Calculated properties

Ba2Sn2Sb3 (space group C2/m) | r²SCAN+rVV10 | ωp: 2.05 eV | square root of the mean-square Fermi velocity: 5.33 ×10⁵ m/s | ρ0 × λ: 66.2 ×10⁻¹⁶ Ω m² | minimum plasma frequency: 1.11 eV | maximum plasma frequency: 3.10 eV | resistivity × MFP along the best axis: 30.8 ×10⁻¹⁶ Ω m²